Calculated properties

| Formula | Space group | Method | Remark | Result |
|---|---|---|---|---|
| SnCo2Sc2Si | Fmm2, #42 | DFT-PBE | - | average bond length from Si to its 4 closest atoms 2.500 angstrom |
| Si2CO6 | C222, #21 | DFT-PBEsol | doubtful | average bond length from Si to its 4 closest atoms 1.610 angstrom |
| SiGeN2O | P21, #4 | DFT (LDA) | - | average bond length from Si to its 4 closest atoms 1.696 angstrom; average bond length from Ge to its 4 closest atoms 1.798 angstrom |
| PbSiSn2 | Cm | DFT-PBEsol | - | average bond length from Si to its 4 closest atoms 2.652 angstrom; average bond length from Pb to its 4 closest atoms 2.820 angstrom |
| Sn6Ge3PbSi2 | C2, #5 | DFT-PBE | - | average bond length from Si to its 4 closest atoms 2.645 angstrom; average bond length from Pb to its 4 closest atoms 2.896 angstrom |
| Si2GeN4 | P21/m, #11 | DFT-PBEsol | - | average bond length from Si to its 4 closest atoms 1.743 angstrom; average bond length from Ge to its 4 closest atoms 1.831 angstrom |
| PbSn2SiGe4 | Pm, #6 | DFT-r2SCAN | - | average bond length from Si to its 4 closest atoms 2.590 angstrom; average bond length from Pb to its 4 closest atoms 2.675 angstrom |
| SiGeCO6 | P2, #3 | DFT-PBE | - | average bond length from Si to its 4 closest atoms 1.618 angstrom; average bond length from C to its 4 closest atoms 1.389 angstrom |
| SnSiGeC3 | Cm | DFT-PBEsol | - | average bond length from Si to its 4 closest atoms 1.937 angstrom; average bond length from Ge to its 4 closest atoms 2.023 angstrom |
| Sn2SiGe3N8 | Pm | DFT-PBEsol | - | average bond length from Si to its 4 closest atoms 1.774 angstrom; average bond length from Sn to its 4 closest atoms 2.019 angstrom |
| SnMg2SiN4 | Pc, #7 | DFT-PBEsol | - | average bond length from Si to its 4 closest atoms 1.784 angstrom |
| SnSiGe2 | Pm | DFT-r2SCAN | - | average bond length from Si to its 4 closest atoms 2.453 angstrom |